Simulation summary

Task: estimate the HSE06 on r²SCAN geometries result for an H atom (of a hydroxyl; nearest O at 0.969 and 2.35 Å; its O has In at 2.12 Å (which has 5 O), In at 2.19 Å (6 O)) at an O vacancy holding two H (charge +2; as one H on metal and a hydroxyl; the missing O was bonded to 2 In and 1 Ga; nearest metals Ga at 1.8 Å, In at 2.3 Å, In at 2.4 Å, Ga at 3.2 Å and In at 3.4 Å) in low-density amorphous InGaZnO₄ (5.24 g/cm³) (remark: such values missed their lab check, which had only other elements; a learned potential made the glass).
Answer: ²H quadrupole coupling constant C_Q 0.292 MHz and EFG tensor asymmetry 0.07